1. monoclinic Mo2ReSnS8 in #6: LDA (remark: doubtful: it includes the strain energy of another functional's geometry) energy relative to the Pmm2 order with 57% unlike pairs -10.45 meV/atom
2. monoclinic ordered Mg0.75Zn0.25Se0.25S0.5Te0.25 in #5: MS-PBEl (remark: doubtful: it includes the strain energy of another functional's geometry) energy relative to the Pmm2 order with 57% unlike pairs -2.815 meV/atom